Calculated properties

crystal & space group & system & method & binding energy of one added H atom [eV] & volume that one added H atom takes up [Å³] & change of the cell's net moment with one H atom added [μB] \\
\hline
Sr-Mg-Cu compound SrMg₂Cu₉ & P6₃/mmc, No. 194 & point defect Hᵢ & r2SCAN meta-GGA & -0.17 & 3.8 & 0.00 \\